Simulation summary

According to r²SCAN + spin-orbit coupling, electron carriers in langasite-type Ba3Zn3TeO14P2 has a highest power factor normalised by the relaxation time at 300 K of 2.9 ×10¹⁰ W/(m K² s), a highest power factor normalised by the relaxation time at 600 K of 7.7 ×10¹⁰ W/(m K² s) and a highest power factor normalised by the relaxation time at 900 K of 13 ×10¹⁰ W/(m K² s).
At the r²SCAN + spin-orbit coupling level, p-type carriers in dolomite (CaMgC2O6) (remark: The holes are so heavy that they may hop rather than move in bands, which the calculation assumes) shows a highest power factor normalised by the relaxation time at 300 K of 31 ×10¹⁰ W/(m K² s), a highest power factor normalised by the relaxation time at 600 K of 36 ×10¹⁰ W/(m K² s) and a highest power factor normalised by the relaxation time at 900 K of 35 ×10¹⁰ W/(m K² s).
According to r²SCAN + spin-orbit coupling, p-type carriers in AgLaBaTe2Se (Cmcm) has a highest power factor normalised by the relaxation time at 300 K of 6.4 ×10¹⁰ W/(m K² s), a highest power factor normalised by the relaxation time at 600 K of 16 ×10¹⁰ W/(m K² s) and a highest power factor normalised by the relaxation time at 900 K of 26 ×10¹⁰ W/(m K² s).
According to HSE06 + spin-orbit coupling, electron carriers in Cu3NaTe2 (R-3m) has a max. power factor/τ (Seebeck magnitude ≥ 100 μV/K, T = 300 K) of 1.4 ×10¹⁰ W/(m K² s) and a max. power factor/τ (Seebeck magnitude ≥ 100 μV/K, T = 600 K) of 33 ×10¹⁰ W/(m K² s).